Computed values

RPBE predicts that intergranular diffusion of Ta along the Σ5 (001) twist grain boundary of fcc Rh (remark: the same calculation in r2SCAN missed its lab check) has a segregation energy referenced to the solute's lowest-energy site in bulk Rh (negative values favor segregation) of -0.17 eV.